With r²SCAN, we obtain for Al on a lattice site in zirconium (space group P6$_3$/mmc, no. 194) (remark: not checked against measurements) a solution energy of Al relative to bulk Al of -0.86 eV.
With RPBE on r2SCAN geometries, we obtain for a substitutional Sn impurity at the Ti site in dititanium nitride (space group P4$_2$/mnm, no. 136) (chemical-potential range limited by precipitation of the pure elements or by vacancies forming spontaneously, without other compounds as competing phases) (remark: not checked against measurements) an E$_{sol}$(Sn), Ti-rich, μ_Sn = E$_{bulk}$(Sn) of 3.83 eV and an E$_{sol}$(Sn), N-rich, μ_Sn = E$_{bulk}$(Sn) of 2.06 eV.